{"compound": "Al at the Σ5 (310)[001] symmetric tilt grain boundary in bcc W", "system": "one solute atom per 0.79 nm²", "method": "RPBE", "remark": "the same calculation in r2SCAN missed its lab check", "energy change on moving the solute from a substitutional site in bulk W to the most stable segregation site [eV]": -0.36}